[HSE06] Zn on Al's site near the interface of amorphous Al2O3 on amorphous InGaZn4O7, 1.9 Å into the amorphous Al2O3 from interface 2, at a site bonded to 5 O (remark: one site in one model; a metastable level; involves a charge at which the stack's own anions bond to each other; not converged with the cell's size; this method missed its lab check): ε(+1/0) − E_VBM, a-InGaZn4O7 = 1.35 eV, CTL (+1/0) depth below the a-InGaZn4O7 CBM = 1.13 eV, ε(+1/0) − E_VBM, a-Al2O3 = 1.34 eV, CTL (+1/0) depth below the a-Al2O3 CBM = 4.10 eV